{"formula": "cubic ordered In₀.₂₅Al₀.₇₅P", "sg": "P4̄3m, #215", "case": "Rh substituting for In (Rh_In), ordered alloy", "xc": "r2SCAN with HSE06 band edges", "ZPL (h⁺ capture at q = -1) [eV]": 1.32, "Franck–Condon shift for hole capture at charge -1 [eV]": 0.20, "average phonon energy for hole capture in charge state -1 [meV]": 35, "S (Huang–Rhys, lower bound) for h⁺ capture at q = -1": 5.8, "crossing-point barrier for nonradiative multiphonon hole capture by the center in charge state -1 [eV]": 1.53, "free-to-bound emission linewidth at 300 K (hole capture in charge state -1) [eV]": 0.26}
{"formula": "ScAl7N8", "sg": "Cm", "case": "Pt on Sc's site, an ordered alloy", "xc": "r2SCAN with HSE06 band edges", "ZPL (h⁺ capture at q = -1) [eV]": 3.12, "Franck–Condon shift for hole capture at charge -1 [eV]": 0.81, "average phonon energy for hole capture in charge state -1 [meV]": 53, "S (Huang–Rhys, lower bound) for h⁺ capture at q = -1": 15.4, "crossing-point barrier for nonradiative multiphonon hole capture by the center in charge state -1 [eV]": 1.64, "free-to-bound emission linewidth at 300 K (hole capture in charge state -1) [eV]": 0.56}
{"formula": "bromellite (BeO)", "case": "Ir substituting for Be (Ir_Be)", "xc": "DD-RSH-CAM", "zero-phonon line energy E_ZPL for capture of an electron by the defect with charge +1 [eV]": 6.49, "reorganisation energy λ for electron capture by a centre of charge +1 [eV]": 2.27, "average phonon energy ⟨ħω⟩ for electron trapping at a defect of charge +1 [meV]": 78, "lower limit on the Huang–Rhys factor for electron capture by a center of charge +1": 29.2, "classical electron capture barrier for charge state +1 [eV]": 1.96, "free-to-bound emission peak (radiative electron capture, initial q = +1) [eV]": 4.22}
{"formula": "cubic ordered Mg₀.₁₂₅Zn₀.₈₇₅Se", "sg": "F4̄3m, #216", "case": "interstitial P atom (Pᵢ), ordered alloy", "xc": "DD-RSH-CAM", "remark": "a lower state may be missing; a charge may not be stable; this method missed its lab check on levels", "ZPL (h⁺ capture at q = 0) [eV]": 1.79, "Franck–Condon shift for hole capture at charge 0 [eV]": 1.19, "photoluminescence peak energy for radiative recombination of a valence-band hole with the defect in charge state 0 [eV]": 0.60, "free-to-bound emission linewidth at 300 K (hole capture in charge state 0) [eV]": 0.59}
{"formula": "monoclinic YAl₃N₄", "sg": "Cm, #8", "case": "Rh substituting for Al (Rh_Al), chemically ordered alloy, 2a site, 4 N neighbors, mean bond length 1.95 Å", "xc": "DD-RSH-CAM", "ZPL (h⁺ capture at q = -1) [eV]": 2.30, "Franck–Condon shift for hole capture at charge -1 [eV]": 0.79, "average phonon energy for hole capture in charge state -1 [meV]": 62, "S (Huang–Rhys, lower bound) for h⁺ capture at q = -1": 12.6, "crossing-point barrier for nonradiative multiphonon hole capture by the center in charge state -1 [eV]": 0.73, "photoluminescence peak energy for radiative recombination of a valence-band hole with the defect in charge state -1 [eV]": 1.52}
{"formula": "GaAl3P4", "sg": "P-43m", "case": "interstitial Ni, an ordered alloy", "xc": "DD-RSH-CAM", "remark": "a lower state may be missing; this method missed its lab check on levels", "zero-phonon line energy E_ZPL for capture of an electron by the defect with charge +2 [eV]": 1.73, "reorganisation energy λ for electron capture by a centre of charge +2 [eV]": 0.19, "average phonon energy ⟨ħω⟩ for electron trapping at a defect of charge +2 [meV]": 41, "lower limit on the Huang–Rhys factor for electron capture by a center of charge +2": 4.7, "classical electron capture barrier for charge state +2 [eV]": 3.04, "free-to-bound emission peak (radiative electron capture, initial q = +2) [eV]": 1.53}
{"formula": "rhombohedral Pb₂ZrTiO₆", "sg": "R3m, #160", "case": "Rh substituting for Pb (Rh_Pb), 3a site, CN = 9 (O), d_avg = 2.77 Å", "xc": "HSE06", "zero-phonon line energy E_ZPL for capture of an electron by the defect with charge 0 [eV]": 2.05, "reorganisation energy λ for electron capture by a centre of charge 0 [eV]": 0.68, "average phonon energy ⟨ħω⟩ for electron trapping at a defect of charge 0 [meV]": 48, "classical electron capture barrier for charge state 0 [eV]": 0.70, "free-to-bound emission peak (radiative electron capture, initial q = 0) [eV]": 1.37, "photoluminescence linewidth at 300 K for recombination of a conduction-band electron with the defect in charge state 0 [eV]": 0.50}
{"formula": "cubic SrTiO₃", "sg": "Pm3̄m, #221", "case": "Sc substituting for Sr (Sc_Sr)", "xc": "DD-RSH-CAM", "remark": "this method missed its lab check on levels", "ZPL (h⁺ capture at q = 0) [eV]": 3.88, "Franck–Condon shift for hole capture at charge 0 [eV]": 0.97, "average phonon energy for hole capture in charge state 0 [meV]": 92, "S (Huang–Rhys, lower bound) for h⁺ capture at q = 0": 10.5, "crossing-point barrier for nonradiative multiphonon hole capture by the center in charge state 0 [eV]": 2.20, "photoluminescence peak energy for radiative recombination of a valence-band hole with the defect in charge state 0 [eV]": 2.91}
{"formula": "cubic ordered Mg₀.₂₅Zn₀.₇₅Se", "sg": "P4̄3m, #215", "case": "Hf substituting for Zn (Hf_Zn), ordered alloy", "xc": "HSE06", "ZPL (h⁺ capture at q = +1) [eV]": 1.84, "Franck–Condon shift for hole capture at charge +1 [eV]": 0.34, "average phonon energy for hole capture in charge state +1 [meV]": 26, "S (Huang–Rhys, lower bound) for h⁺ capture at q = +1": 12.9, "crossing-point barrier for nonradiative multiphonon hole capture by the center in charge state +1 [eV]": 1.64, "photoluminescence peak energy for radiative recombination of a valence-band hole with the defect in charge state +1 [eV]": 1.50}
{"formula": "tetragonal perovskite BaTiO₃", "case": "Au substituting for Ba (Au_Ba)", "xc": "r2SCAN with HSE06 band edges", "remark": "the perfect host is probably unstable at 0 K; this method missed its lab check on levels", "zero-phonon line energy E_ZPL for capture of an electron by the defect with charge 0 [eV]": 1.98, "reorganisation energy λ for electron capture by a centre of charge 0 [eV]": 1.65, "average phonon energy ⟨ħω⟩ for electron trapping at a defect of charge 0 [meV]": 42, "classical electron capture barrier for charge state 0 [eV]": 0.02}
{"formula": "tetragonal ZrSiO₄", "sg": "I4₁/amd, #141", "case": "La substituting for Zr (La_Zr)", "xc": "r2SCAN with HSE06 band edges + a polaron self-interaction correction", "remark": "this method missed its lab check on levels", "zero-phonon line energy E_ZPL for capture of an electron by the defect with charge 0 [eV]": 5.66, "reorganisation energy λ for electron capture by a centre of charge 0 [eV]": 1.07, "average phonon energy ⟨ħω⟩ for electron trapping at a defect of charge 0 [meV]": 72, "lower limit on the Huang–Rhys factor for electron capture by a center of charge 0": 14.8, "classical electron capture barrier for charge state 0 [eV]": 4.91, "photoluminescence linewidth at 300 K for recombination of a conduction-band electron with the defect in charge state 0 [eV]": 0.70}
{"formula": "rhombohedral LaAlO₃", "sg": "R3̄c, #167", "case": "interstitial Ni atom (Niᵢ)", "xc": "r2SCAN with HSE06 band edges", "remark": "a lower state may be missing", "zero-phonon line energy E_ZPL for capture of an electron by the defect with charge +2 [eV]": 2.76, "reorganisation energy λ for electron capture by a centre of charge +2 [eV]": 1.18, "average phonon energy ⟨ħω⟩ for electron trapping at a defect of charge +2 [meV]": 77, "lower limit on the Huang–Rhys factor for electron capture by a center of charge +2": 15.3, "classical electron capture barrier for charge state +2 [eV]": 0.52, "photoluminescence linewidth at 300 K for recombination of a conduction-band electron with the defect in charge state +2 [eV]": 0.75}
{"formula": "rhombohedral YOF", "sg": "R-3m", "case": "As on F's site", "xc": "HSE06", "remark": "a charge may not be stable", "ZPL (h⁺ capture at q = +1) [eV]": 3.32, "Franck–Condon shift for hole capture at charge +1 [eV]": 2.25, "photoluminescence peak energy for radiative recombination of a valence-band hole with the defect in charge state +1 [eV]": 1.07, "free-to-bound emission linewidth at 300 K (hole capture in charge state +1) [eV]": 0.87}
{"formula": "HfZrO4", "sg": "P-1", "case": "Fe on Zr's site, an ordered alloy", "xc": "HSE06", "remark": "this method missed its lab check on levels", "ZPL (h⁺ capture at q = -2) [eV]": 3.47, "Franck–Condon shift for hole capture at charge -2 [eV]": 0.96, "average phonon energy for hole capture in charge state -2 [meV]": 72, "S (Huang–Rhys, lower bound) for h⁺ capture at q = -2": 13.4, "crossing-point barrier for nonradiative multiphonon hole capture by the center in charge state -2 [eV]": 1.66, "photoluminescence peak energy for radiative recombination of a valence-band hole with the defect in charge state -2 [eV]": 2.52}
{"formula": "2H-MoSe₂", "sg": "P6₃/mmc, #194", "case": "Mn substituting for Mo (Mn_Mo)", "xc": "DD-RSH-CAM", "remark": "a charge may not be stable; this method missed its lab check on levels", "zero-phonon line energy E_ZPL for capture of an electron by the defect with charge 0 [eV]": 0.96, "reorganisation energy λ for electron capture by a centre of charge 0 [eV]": 0.11, "average phonon energy ⟨ħω⟩ for electron trapping at a defect of charge 0 [meV]": 25, "lower limit on the Huang–Rhys factor for electron capture by a center of charge 0": 4.3, "classical electron capture barrier for charge state 0 [eV]": 1.64, "free-to-bound emission peak (radiative electron capture, initial q = 0) [eV]": 0.85}
{"formula": "cubic ordered AlSb₀.₁₂₅As₀.₈₇₅", "sg": "F4̄3m, #216", "case": "interstitial C atom (Cᵢ), ordered alloy", "xc": "HSE06", "remark": "a lower state may be missing; this method missed its lab check on levels", "ZPL (h⁺ capture at q = -1) [eV]": 1.32, "Franck–Condon shift for hole capture at charge -1 [eV]": 0.90, "average phonon energy for hole capture in charge state -1 [meV]": 26, "crossing-point barrier for nonradiative multiphonon hole capture by the center in charge state -1 [eV]": 0.05}
{"formula": "cubic ordered ZnSe₀.₂₅S₀.₇₅", "sg": "P4̄3m, #215", "case": "interstitial Ni atom (Niᵢ), ordered alloy", "xc": "DD-RSH-CAM", "remark": "a lower state may be missing; this method missed its lab check on levels", "zero-phonon line energy E_ZPL for capture of an electron by the defect with charge +2 [eV]": 1.93, "reorganisation energy λ for electron capture by a centre of charge +2 [eV]": 0.44, "free-to-bound emission peak (radiative electron capture, initial q = +2) [eV]": 1.49, "photoluminescence linewidth at 300 K for recombination of a conduction-band electron with the defect in charge state +2 [eV]": 0.37}
{"formula": "monoclinic ordered In₀.₁₂₅Al₀.₈₇₅N", "sg": "Cm, #8", "case": "B substituting for In (B_In), ordered alloy", "xc": "HSE06", "zero-phonon line energy E_ZPL for capture of an electron by the defect with charge +1 [eV]": 3.94, "reorganisation energy λ for electron capture by a centre of charge +1 [eV]": 1.33, "average phonon energy ⟨ħω⟩ for electron trapping at a defect of charge +1 [meV]": 59, "lower limit on the Huang–Rhys factor for electron capture by a center of charge +1": 22.5, "classical electron capture barrier for charge state +1 [eV]": 1.28, "free-to-bound emission peak (radiative electron capture, initial q = +1) [eV]": 2.61}
{"formula": "hafnon (HfSiO₄)", "case": "Gd substituting for Hf (Gd_Hf)", "xc": "r2SCAN with HSE06 band edges + a polaron self-interaction correction", "remark": "this method missed its lab check on levels", "zero-phonon line energy E_ZPL for capture of an electron by the defect with charge 0 [eV]": 6.40, "reorganisation energy λ for electron capture by a centre of charge 0 [eV]": 1.07, "average phonon energy ⟨ħω⟩ for electron trapping at a defect of charge 0 [meV]": 74, "lower limit on the Huang–Rhys factor for electron capture by a center of charge 0": 14.6, "classical electron capture barrier for charge state 0 [eV]": 6.60, "photoluminescence linewidth at 300 K for recombination of a conduction-band electron with the defect in charge state 0 [eV]": 0.70}
{"formula": "ferroelectric LiNbO₃", "sg": "R3c, #161", "case": "Ni substituting for Nb (Ni_Nb)", "xc": "r2SCAN with HSE06 band edges", "remark": "a charge may not be stable; this method missed its lab check on levels", "zero-phonon line energy E_ZPL for capture of an electron by the defect with charge -2 [eV]": 2.75, "reorganisation energy λ for electron capture by a centre of charge -2 [eV]": 1.01, "average phonon energy ⟨ħω⟩ for electron trapping at a defect of charge -2 [meV]": 79, "lower limit on the Huang–Rhys factor for electron capture by a center of charge -2": 12.8, "classical electron capture barrier for charge state -2 [eV]": 0.75, "photoluminescence linewidth at 300 K for recombination of a conduction-band electron with the defect in charge state -2 [eV]": 0.70}
{"formula": "tetragonal ordered Mg₀.₅Zn₀.₅Se", "sg": "P4̄m2, #115", "case": "Ir substituting for Zn (Ir_Zn), ordered alloy", "xc": "HSE06", "zero-phonon line energy E_ZPL for capture of an electron by the defect with charge +1 [eV]": 1.97, "reorganisation energy λ for electron capture by a centre of charge +1 [eV]": 0.48, "average phonon energy ⟨ħω⟩ for electron trapping at a defect of charge +1 [meV]": 26, "lower limit on the Huang–Rhys factor for electron capture by a center of charge +1": 18.7, "classical electron capture barrier for charge state +1 [eV]": 1.16, "free-to-bound emission peak (radiative electron capture, initial q = +1) [eV]": 1.49}
{"formula": "cubic La₂O₃", "case": "interstitial Pd atom (Pdᵢ)", "xc": "HSE06", "remark": "a lower state may be missing; a charge may not be stable; this method missed its lab check on levels", "zero-phonon line energy E_ZPL for capture of an electron by the defect with charge +1 [eV]": 2.85, "reorganisation energy λ for electron capture by a centre of charge +1 [eV]": 1.89, "free-to-bound emission peak (radiative electron capture, initial q = +1) [eV]": 0.96, "photoluminescence linewidth at 300 K for recombination of a conduction-band electron with the defect in charge state +1 [eV]": 0.80}
{"formula": "zinc-blende AlP", "case": "Au substituting for Al (Au_Al)", "xc": "DD-RSH-CAM", "zero-phonon line energy E_ZPL for capture of an electron by the defect with charge 0 [eV]": 1.37, "reorganisation energy λ for electron capture by a centre of charge 0 [eV]": 0.22, "average phonon energy ⟨ħω⟩ for electron trapping at a defect of charge 0 [meV]": 41, "lower limit on the Huang–Rhys factor for electron capture by a center of charge 0": 5.4, "classical electron capture barrier for charge state 0 [eV]": 1.49, "free-to-bound emission peak (radiative electron capture, initial q = 0) [eV]": 1.15}
{"formula": "cubic ordered Mg₀.₇₅Cd₀.₂₅Te", "sg": "P4̄3m, #215", "case": "interstitial P atom (Pᵢ), ordered alloy", "xc": "DD-RSH-CAM", "remark": "a lower state may be missing; a charge may not be stable; this method missed its lab check on levels", "zero-phonon line energy E_ZPL for capture of an electron by the defect with charge 0 [eV]": 1.75, "reorganisation energy λ for electron capture by a centre of charge 0 [eV]": 0.36, "average phonon energy ⟨ħω⟩ for electron trapping at a defect of charge 0 [meV]": 32, "lower limit on the Huang–Rhys factor for electron capture by a center of charge 0": 11.3, "classical electron capture barrier for charge state 0 [eV]": 1.34, "free-to-bound emission peak (radiative electron capture, initial q = 0) [eV]": 1.39}